With HSE06-D3(BJ)//r2SCAN+rVV10, we obtain for the reaction O-[C3H9Si]* + MoOF4 → O-MoOF3* + [C3H9Si]F at a full inhibitor layer of (dimethylamino)trimethylsilane (bound by SiMe3(NMe2) + H* → SiC3H9* + C2H7N; 2.8 per nm²), less one molecule per cell, on non-crystalline SiO2 with 4.1 surface OH groups per square nanometer (1.45 nm² supercell) (remark: not checked against measurements; one patch of a glass that a learned potential made; the slab has a lower form) an apparent barrier (transition state vs. separated reactants) of 1.03 eV, an activation energy from the adsorbed state of 1.82 eV, an adsorbed-product state energy with respect to the isolated reactants of -0.73 eV and a reaction energy to the fully separated products, referenced to the separated reactants of -0.39 eV.